Simulation summary

When C₆H₆/Ru(101̄1) (simulation cell of 1.59 nm² in the surface plane) is calculated with rev-vdW-DF2, the work function Φ at 0.6 nm⁻² is 4.59 eV, the average net Bader charge on each adsorbate at 0.6 nm^-2 is -0.50 e, the work function Φ at 1.3 nm⁻² is 4.11 eV, the average net Bader charge on each adsorbate at 1.3 nm^-2 is -0.56 e, the work function Φ at 1.9 nm⁻² is 3.83 eV and the average net Bader charge on each adsorbate at 1.9 nm^-2 is -0.52 e.
We ran DD-RSH-CAM on substitutional Mo on the Al site in rhombohedral aluminium trifluoride (remark: less sure for a partly filled d or f shell; the carriers may be the host's own; a charge may not be stable; the host's gap may be too wide) and found that its (2+/3+) triple donor level above the valence band is 2.44 eV and its (2+/3+) triple donor level below the conduction band is 13.08 eV.
When an O atom (neighbours Zn at 1.93 Å (which has 4 O), Zn at 1.96 Å (5 O), In at 2.12 Å (5 O), Zn at 2.32 Å (5 O)) in amorphous In-Ga-Zn oxide (In:Ga:Zn = 4:2:3) (defect-free, quenched sample 4, 1 eV broadening, energy scale calibrated to ZnO's measured peak) is calculated with r2SCAN with a full core hole (remark: not checked against measurements; a learned potential made the glass), the O K-edge absorption cross section at the 1st of 4 peaks is 0.83 Mb, the O K-edge XAS intensity at the top of peak 2 of 4 (as a cross section) is 1.02 Mb, the σ_peak (O K-edge XAS, peak 3 of 4) is 0.71 Mb and the σ_peak (O K-edge, peak 4 of 4) is 0.59 Mb.
We ran rev-vdW-DF2 on Al(C₂H₅)F(a) → AlF(a) + C₂H₅(a), IrAl(110), Al/Ir termination and found that its r(Al···C) of the scissile bond in the transition structure is 2.62 Å, its absolute value of the transition-state imaginary frequency, frozen slab is 173 cm⁻¹, its Bader charge on the adsorbate in the transition state (net) is 0.55 e and its ZPE correction to E_a,fwd is -0.06 eV.
We ran one-shot HSE06 on r2SCAN+rVV10 orbitals and geometries on a free-standing (010) slab of polar orthorhombic (Pca21) HfO₂ with 6 cation layers (P ∥ c, 1 × (O → NH) per face, 26 Å² cell) (remark: not checked against measurements) and found that its surface formation energy (mean of both faces, relative to the crystal and free NH3 and H2O at 0 K) is 2.55 J/m^2, its ΔE vs. bulk m-phase (P21/c) and free NH₃ and H₂O at 0 K is 770.7 meV per cation, its energy of the uncleaved crystal above the bulk monoclinic phase (space group P21/c) is 71.9 meV per cation and its formation energy per NH replacing one O of the pristine slab, using NH₃ and producing H₂O (negative if favorable) is 1.016 eV.
When the dissociation of adsorbed (CH₃)₂NNH₂ into adsorbed CH₃N(CH₃)NH and H on the Hf/N-terminated HfN(100) surface is calculated with optB88-vdW//rev-vdW-DF2 (remark: the same calculation in rev-vdW-DF2 missed its lab check; the program warned about an electronic state; the barrier may be too low, as DFT didn't follow the whole path), the energy barrier for the surface reaction from the adsorbed initial state is 0.65 eV and the apparent activation energy relative to the gas-phase reactant is -0.89 eV.
When a-Al₂O₃/a-InGa₃Zn₂O₈ interface with a nearby oxygen vacancy (1.9 Å into the amorphous Al2O3 from interface 2, total charge 0, reaction: the O vacancy + H2 → 2 H on its cations) is calculated with r2SCAN (remark: one path at one site in one model; only H's modes are counted, with one too many at the saddle; not checked against measurements), the zero-point energy contribution to the forward reaction barrier for hydrogen (¹H) is -0.110 eV, the ZPE correction to E_a,fwd with D in place of H is -0.078 eV, the ΔZPE of the reverse barrier with hydrogen is -0.098 eV, the change in reverse barrier height due to zero-point energy, D case is -0.069 eV, the zero-point energy correction to the reaction energy, with hydrogen is -0.012 eV and the reaction ZPE change, products minus reactants, with D is -0.009 eV.
When a Hf atom (in Br3Hf; bonded to 3 Br, and to Si of the surface) of the adsorbed product of the step Si-H* + HfBr4 → Si-HfBr3* + HBr on silicon (100) surface in the 2×1 reconstruction with one hydrogen atom bonded to each dimer atom (at a coverage of 0.85/nm²) is calculated with HSE06 ΔSCF on r2SCAN+rVV10 geometries (remark: not checked against measurements; the product may have lower forms; less sure, as electrons probably drifted into a level that the hole pulls down; less sure for a transition metal in a compound), the Hf 4f7/2 XPS peak shift in binding energy, referenced to Hf with 4 bonded Br neighbours in HfBr₄ vapour is -2.30 eV.
We ran r2SCAN+rVV10//rev-vdW-DF2 on decomposition of adsorbed Mo(C₆H₆)(CO) to adsorbed Mo(C₆H₆) and adsorbed CO on Mo(110) with 8.0 preadsorbed O atoms per nm² (simulation cell of 1.12 nm² in the surface plane) (remark: the same calculation in rev-vdW-DF2 missed its lab check on clean surfaces' barriers; the barrier may be too high, as the path starts above the reactants' lowest state; the layer rearranges into a higher form than its reference, and a lower one may exist; the clean surface was searched harder than the layer; it binds differently on the clean surface) and found that its change in transition-state energy from the clean surface, with both energies relative to the gas is 1.97 eV.
We ran HSE06 on r2SCAN geometries on the 24 Ga atoms in amorphous InGaZnO4 of low density (5.24 g/cm³) (defect-free, quenched sample 2) (remark: such values missed their lab check; a learned potential made the glass) and found that its ⁷¹Ga C_Q magnitude averaged over all sites is 17.2 MHz, its mean absolute ⁷¹Ga quadrupolar coupling constant C_Q over the 20 sites coordinated by 4 O atoms is 17.4 MHz and its mean absolute ⁷¹Ga quadrupolar coupling constant C_Q over the 4 sites coordinated by 5 O atoms is 15.9 MHz.
When [MoCl₄(H₂O)₂]⁻(aq) (octahedral quartet, three unpaired electrons) is calculated with ωB97M-V/SMD//B3LYP-D4 with no outer waters, the lowest Mo–Cl Wiberg bond index is 0.53, the maximum Mo–Cl Wiberg bond index is 0.61 and the Wiberg index of the molybdenum–water bond is 0.27.
We ran a collision-limit estimate on ωB97M-V//PBE0-D3(BJ) on the gas-phase reaction Y(triaz)3 → Y(triaz)2 + triaz (triaz: 1,3-diisopropyltriazenido) (remark: not checked against measurements; the functionals disagree widely) and found that its common logarithm of an upper bound on the high-pressure-limit rate constant in s⁻¹ at 200 °C is -32.5, its common logarithm of an upper bound on the high-pressure-limit rate constant in s⁻¹ at 300 °C is -22.6 and its common logarithm of an upper bound on the high-pressure-limit rate constant in s⁻¹ at 400 °C is -15.7.
We ran rev-vdW-DF2//r2SCAN+rVV10 on the reaction [C2H5S]* + Hf(NMe2)4 → NMe2* + [C2H5S]Hf(NMe2)3 (Hf(NMe2)4 = tetrakis(dimethylamido)hafnium) at a full inhibitor layer of diethyl sulfide (bound by Et2S → C2H5S* + C2H5*; 2.7 per nm²), less one molecule per cell, on bare W(110) slab (lateral cell area: 1.48 nm²) (remark: not checked against measurements) and found that its ΔE_rxn (separated reactants → adsorbed products) is 0.17 eV and its ΔE_r for non-interacting reactants going to non-interacting products is 0.90 eV.
When the reaction Hf* + 4 F* + 4 SiCl4(g) → HfCl4(g) + 4 SiFCl3(g) at the added Hf atom (originally bonded to 6 F) on HfF₄(100) with one added HfF₄ unit (lateral cell area of 1.52 nm²) is calculated with RPBE//r2SCAN+rVV10 (remark: r2SCAN+rVV10 missed its lab check on which materials etch), the ΔE_overall per atom removed is -1.07 eV.
When slip by 1/2[1-10] on (111) in Ge (Fd-3m) (in the shuffle set) is calculated with LDA on r2SCAN geometries (remark: not checked against measurements), the unstable SFE with both in-plane and out-of-plane relaxation is 1160 mJ/m².
We ran HSE06 on r2SCAN geometries on an In atom (bonded to 5 O at 2.09 to 2.22 Å) in amorphous In-Zn oxide (In:Zn = 1:1) (defect-free, quenched sample 1) (remark: such values missed their lab check, which had only other elements; a learned potential made the glass; the sign means little, as η is near 1) and found that its nuclear quadrupole interaction constant C_Q(¹¹⁵In) is -188 MHz.
We ran transition-state theory on rev-vdW-DF2//r2SCAN+rVV10 on the reaction [C2H3O2]* + Zr(NMe2)4 → NMe2* + [C2H3O2]Zr(NMe2)3 (Zr(NMe2)4 = tetrakis(dimethylamido)zirconium) at a full inhibitor layer of acetic acid (bound by AcOH + OH* → C2H3O2* + H2O; 3.4 per nm²), less one molecule per cell, on amorphous SiO₂ with 4.1 OH per 100 Å² of surface (supercell area 1.45 nm², p_gas = 10 Pa) (remark: not checked against measurements; an unconfirmed saddle; one patch of a glass that a learned potential made; the slab has a lower form; with estimated vibrations) and found that its log10 of the net rate per site in s⁻¹ at 150 °C, ignoring competing reactions is -1.0, its log10 of the net rate per site in s⁻¹ at 250 °C, ignoring competing reactions is -1.8 and its log10 of the net rate per site in s⁻¹ at 350 °C, ignoring competing reactions is -2.3.
We ran G0W0@r2SCAN + r2SCAN relaxation energies on substitutional Zr on the Y site in YAG (yttrium aluminium garnet) (Ia3̄d, #230) (remark: less sure for a partly filled d or f shell; the host's gap may be too narrow; not converged with the cell's size; not checked against measurements) and found that its (0/1+) donor level above the valence band is 5.54 eV.
We ran HSE06 on substitutional Y on the Zn site in wurtzite zinc monoxide (P6₃mc, #186) (net charge +1 e) and found that its smallest eigenvalue of the on-site force-constant matrix of Y is 16.1 eV/Å², its on-site IFC of Y (intermediate axis) is 20.7 eV/Å² and its Y self-force constant along the stiffest principal axis is 20.7 eV/Å².
We ran LDA on r2SCAN+rVV10 geometries on a parallel-plate capacitor of wurtzite-type AlN(0001) with both W(110) plates grounded (8 cation layers thick, bcc W strained to match the film, abrupt interfaces, single domain) (remark: the same calculation in HSE06 missed its lab check) and found that its electron injection barrier at the electrode from which the polarization points away is 1.77 eV, its electron Schottky barrier height with polarization pointing toward the interface is 2.56 eV, its p-type Schottky barrier with polarisation pointing away from the interface is 2.58 eV and its hole barrier height for polarization directed toward the interface is 1.78 eV.
We ran scalar-relativistic MP2 on an isolated pair of neutral Cl and Ga atoms (lowest electronic state found, relative to the separate atoms) (remark: not checked against measurements) and found that its interaction energy at a separation of 1.1 Å is 49.94 eV, its interaction energy at a separation of 1.2 Å is 31.33 eV, its interaction energy at a separation of 1.3 Å is 18.64 eV, its interaction energy at a separation of 1.4 Å is 10.08 eV, its interaction energy at a separation of 1.5 Å is 4.388 eV and its interaction energy at a separation of 1.6 Å is 0.663 eV.
When Mo on Zr's site in monoclinic ZrO2 (P21/c) (net spin 0 μB at charge +2 and 1 μB at charge +1) is calculated with HISS (remark: this method missed its lab check), the (1+/2+) double donor level above the valence band is 2.30 eV and the (1+/2+) double donor level below the conduction band is 3.83 eV.
We ran r2SCAN-D4//ωB97X-D3(BJ) on the NbFCl + Cl⁻ channel of DEA to gaseous NbFCl₂ (remark: not checked against measurements) and found that its thermochemical onset at 0 K is 0.89 eV.
When a pair of neutral S and Pb atoms in vacuum (zero of energy at infinitely separated atoms, lowest electronic state obtained) is calculated with scalar-relativistic MP2 (remark: not checked against measurements; lacks spin-orbit coupling, which matters here), the interaction energy at a separation of 1 Å is 154.4 eV, the interaction energy at a separation of 1.1 Å is 100.3 eV, the interaction energy at a separation of 1.2 Å is 65.77 eV, the interaction energy at a separation of 1.3 Å is 42.72 eV, the interaction energy at a separation of 1.4 Å is 26.94 eV and the interaction energy at a separation of 1.5 Å is 16.04 eV.
We ran r2SCAN+rVV10 on a free-standing (001) slab of polar orthorhombic (Pca21) Hf₀.₅Zr₀.₅O₂ with 6 cation layers (polar axis ∥ c, alternating Hf/Zr planes, 1 H₂O added per face per 26 Å², +/− faces from as-cut P) (remark: not checked against measurements; the film left that phase as it relaxed, and what it became depends on the search; sensitive to the arrangement of H; the k-mesh can miss a band edge) and found that its ionization energy (IE) of the surface toward which the polarization points is 6.99 eV, its ionization energy of the negative polar surface is 6.45 eV, its χ (P⁺ surface) is 2.50 eV, its P− surface electron affinity is 1.96 eV and its calculated energy band gap (counting any surface states) is 4.49 eV.
We ran ωB97M-V/SMD//B3LYP-D4 on Si nitride Si-N scission by HF (SiF₃-NHSi(OH)₃ cluster, aqueous phase) (explicit solvation by 3 further H2O, 1 mol dm⁻³ etchant, by an associative mechanism) (remark: this method missed its lab check; the change with temperature is unreliable; ωB97M-V's Si-N barriers are far below those from measured etch rates) and found that its free energy of activation ΔG_act (80 °C, max. rise from reactants or any prior minimum) is 38.7 kJ/mol and its log10 of the per-bond transition state theory rate in s⁻¹ at 80 °C in 1 M etchant is 7.1.
When an In atom (bonded to 5 O; 3.54 Å from the defect) at interstitial H (charge -1; as a hydroxyl; nearest metals Ga at 2.5 Å, Zn at 2.7 Å, In at 2.7 Å, Zn at 3.1 Å and In at 3.2 Å) in amorphous In-Ga-Zn oxide (In:Ga:Zn = 4:1:1) is calculated with r2SCAN (remark: not checked against measurements; a learned potential made the glass; it may ionize in a larger cell; metals trap two of the electrons, and in HSE06 such forms are almost never as stable as charge +1; without the cell's charged background, about 0.2 eV higher per unit of positive charge; with the core hole its sign may differ), the In 1s XPS binding energy shift (initial-state approximation) referenced to the mean of all In sites in the defect-free film is -0.16 eV and the In 1s binding energy shift in the initial-state approximation, relative to the same atom without the defect is 0.01 eV.
We ran r2SCAN on ZrO₂ in the antipolar Pbca structure with a cation-site Ce doping level of 6.25% (ε_xx = ε_yy = -2% referred to the polar phase's (001) plane, this phase's own lowest-energy orientation, one SQS realization, Zr₃₀Ce₂O₆₄) (remark: not checked against measurements) and found that its ΔE vs. polar Pca21 film is -33.5 meV per formula unit.
We ran r2SCAN+rVV10//rev-vdW-DF2 on the surface reaction HCHO_ads → CH₂_ads + O_ads on single-crystal Ni(111) (remark: the same calculation in rev-vdW-DF2 missed its lab check) and found that its energy barrier for the surface reaction from the adsorbed initial state is 0.79 eV and its apparent activation energy relative to the gas-phase reactant is -0.52 eV.
When the reaction N-H* + MoOCl4 → N-MoOCl3* + HCl on AlN(0001), with NH2 on three in four of the top Al atoms and NH3 on the rest (1.00 nm² cell, gas at 10 Pa) is calculated with transition-state theory on rev-vdW-DF2//r2SCAN+rVV10 (remark: this method missed its lab check on sticking probabilities; an electron probably moves on adsorption; other bonds change too; the adsorbed by-product has given its proton to another atom; the adsorbed molecule is an ion; the polar slab has an unscreened field), the log10 of the net rate per site in s⁻¹ at 150 °C, ignoring competing reactions is -1.0, the log10 of the net rate per site in s⁻¹ at 250 °C, ignoring competing reactions is -1.0, the log10 of the net rate per site in s⁻¹ at 350 °C, ignoring competing reactions is -1.0 and the log10 of the net rate per site in s⁻¹ at 450 °C, ignoring competing reactions is -1.0.
We ran r2SCAN on HSE06 geometries on the O-O pair (O_{C}–O_{C}) in 4H-carborundum (P6₃mc, #186) (4H polytype, charge -1, spin 1/2, on the hexagonal site of C and the hexagonal site of C, about C1 symmetry, nucleus: Si with 1 O at 1.86 Å and 3 C at 1.92 to 1.94 Å, with the most spin) (remark: the isotropic part lacks core polarization) and found that its ²⁹Si Fermi contact term is -270 MHz and its silicon-29 dipolar hyperfine coupling constant (A∥ − A_iso)/2 is -24.6 MHz.
We ran HSE06 on r2SCAN geometries on an O atom (bonded to 3 Ga; 2.59 Å from the defect) at interstitial H (charge -1; as H on metal; nearest metals In at 1.8 Å, Ga at 2.1 Å, Ga at 3.1 Å, Ga at 3.4 Å and Ga at 3.7 Å) in amorphous In-Ga oxide (In:Ga = 1:2) (remark: such values missed their lab check; a learned potential made the glass; usually not the lowest form at this charge) and found that its ¹⁷O C_Q is 5.34 MHz.